First-principles data

We ran MACE-MPA-0 (machine-learned potential) on CdNaAgSiS4 (I-4, no. 82) (remark: without LO-TO splitting) and found that its highest zone-center phonon is 467 cm-1. We ran PBEsol on ordered Cd0.2Zn0.8O (C2/m, no. 12) (remark: without LO-TO splitting) and found that its highest zone-center phonon is 492 cm-1. When AlZr4N3 (Pm-3m, no. 221) is calculated with r2SCAN (remark: without LO-TO splitting), the highest zone-center phonon is 541 cm-1. We ran HSE06 on In2Au2Ba (I4/mmm, no. 139) (remark: without LO-TO splitting) and found that its highest zone-center phonon is 135 cm-1. When PdPtFe2 (P4/mmm, no. 123) (+0.8% biaxial strain parallel to (001)) is calculated with PBEsol (remark: without LO-TO splitting), the highest zone-center phonon is 246 cm-1. When Al2GeO5 (Cmcm, no. 63) is calculated with PET-MAD-S 1.6+D3(BJ) (machine-learned potential) (remark: without LO-TO splitting), the highest zone-center phonon is 919 cm-1. When Mg2BaSb2O8 (R-3, no. 148) is calculated with PBEsol (remark: without LO-TO splitting), the highest zone-center phonon is 768 cm-1. We ran PBEsol on Cd3ZnS4 (P-43m) (remark: without LO-TO splitting) and found that its highest zone-center phonon is 298 cm-1. When Cu4Ni (I4/m, no. 87) (-2.4% biaxial strain parallel to (001)) is calculated with PBEsol (remark: without LO-TO splitting), the highest zone-center phonon is 266 cm-1. We ran PBEsol on Cs2GeCl5I (I4mm, no. 107) ((110) plane strained biaxially by +1.5%, remaining dimensions unchanged) (remark: without LO-TO splitting) and found that its highest zone-center phonon is 297 cm-1. We ran HSE06 on ZrPtPdIn (F-43m) (remark: without LO-TO splitting) and found that its highest zone-center phonon is 169 cm-1. We ran PET-OMAD-S+D3(BJ) (machine-learned potential) on Mo2W2S7Se (P3m1, no. 156) (remark: without LO-TO splitting) and found that its highest zone-center phonon is 465 cm-1.